First-principles data

PBEsol+SOC predicts that Mn<sub>2</sub>GeCl<sub>6</sub> in P-31m, no. 162 has a net magnetization of 1.1 μ_B/atom.

PBEsol+SOC gives Lu2FeO4 in I4/mmm (on the lattice of La2FeO4) a net magnetization of 0.4 μ_B/atom.

r2SCAN gives Cr<sub>2</sub>Mo<sub>3</sub>C<sub>2</sub>N<sub>3</sub> in I4mm, no. 107 (remark: doubtful) a net magnetization of 0.4 μ_B/atom.

PBEsol gives Ir<sub>3</sub>Co<sub>13</sub> in P4/mmm, no. 123 (remark: doubtful: it relaxed to a cell whose proportions differ from the given one's by over 8%) a net magnetization of 1.5 μ_B/atom.

OFR2 predicts that OsMnSi<sub>2</sub> in P2<sub>1</sub>, no. 4 has a net magnetization of 0.6 μ_B/atom.

LDA gives iron monoaluminide (FeAl) in Pm-3m, no. 221 (uniaxial strain ∥ [110]: -1%) a net magnetization of 0.3 μ_B/atom.

r2SCAN predicts that Ni<sub>2</sub>Co<sub>3</sub>Ti in Amm2, no. 38 (constrained to the FeCo<sub>3</sub>Ni<sub>2</sub> lattice) has a net magnetization of 0.9 μ_B/atom.

r2SCAN-L gives IrCo<sub>3</sub>N in Pm-3m, no. 221 a net magnetization of 1.1 μ_B/atom.